DFT results

Crystal & Symmetry & System & Theory & Remark & Result \\
\hline
Si$_4$CSn$_2$Ge & P1 & ordered Cm structure with 33% unlike-atom pairs & HISS & - & calculated band gap 0.0 eV \\
AgSc$_4$AlSe$_8$ & P$\bar{4}$2m & +2.4% [100] uniaxial strain & HSE06 & - & atomic volume 30 Å³/atom \\
TlMnBr$_3$ & Pm$\bar{3}$m & with the lattice vectors of TlMnCl$_3$ & SCAN & - & total magnetic moment per atom 0.0 μ_B/atom \\
CdAsP & C2 & - & PET-MAD-S 1.6 (machine-learned potential) & doubtful: it relaxed to a cell whose proportions differ from the given one's by over 8%; without LO-TO splitting & highest Γ-point phonon frequency 304 cm⁻¹ \\
Sr$_2$RuAlO$_6$ & Fm$\bar{3}$m & +1% biaxial strain parallel to (001) & PBEsol+DMFT & not the ground state & long-time d-shell moment in the paramagnet (maximum over sites) 2.302 μB; largest equal-time local magnetic moment of any d shell 2.624 μB \\
Pb$_2$Cd$_3$SeTe$_4$ & I4mm & - & PBEsol & - & ΔH$_f$ -0.3 eV per atom \\
Mn$_2$Pd$_4$InSn & R$\bar{3}$m & ferromagnetic & LDA & - & total magnetic moment per atom 1.0 μ_B/atom \\
Sr2PdH4 & I4/mmm & - & SCAN+rVV10 & - & ΔH$_f$ -0.6 eV per atom \\
GeC & P3m1 & at 6 GPa & PET-MAD-S 1.6+D3(BJ) (machine-learned potential) & - & atomic volume 11 Å³/atom \\
WRh$_4$Al$_3$ & I4/mmm & - & HSE06 & - & calculated band gap 0.0 eV \\
ordered Hf$_{0.5}$Zr$_{0.5}$In$_3$ & P4/mmm & - & r2SCAN & - & density 8.978 g cm⁻³; avg. NN distance r$_{NN}$ 3.051 angstrom; lattice constant a 4.314 angstrom; cell length c 19.05 angstrom \\
NiRu$_7$ & Fm$\bar{3}$m & - & SevenNet-0 (machine-learned potential) & - & lowest optical-branch frequency at the BZ center (negative for an imaginary mode) -101.9 cm⁻¹ \\
Fe3Co4Pt3 & P3m1 & - & MACE-MPA-0 (machine-learned potential) & - & lowest optical-branch frequency at the BZ center (negative for an imaginary mode) 28.20 cm⁻¹ \\
dichromium triselenide & P$\bar{3}$1c & +3% biaxial strain parallel to (0001) & PET-OMat-S (machine-learned potential) & - & energy relative to the unstrained structure 12.64 meV atom⁻¹; average in-plane stress (tensile positive) 3.124 GPa \\
VTi2Si3C6 & P3m1 & -1% uniaxial strain along [11-20] & MACE-MPA-0 (machine-learned potential) & - & energy relative to the unstrained structure 0.796 meV atom⁻¹; uniaxial stress σ (positive in tension) -2.205 GPa \\
ZrCu$_4$Cd & F$\bar{4}$3m & with the lattice vectors of ZrCu$_4$Zn & HSE12 & - & N(E) within ~0.2 eV of E$_F$ 0.095 states/eV per atom \\